When Th2N3H (space group P3m1) is calculated with HSE06, the computed least direct gap is 2.52 eV, the computed band gap with spin-orbit coupling is 2.39 eV and the computed least direct gap with spin-orbit coupling is 2.39 eV.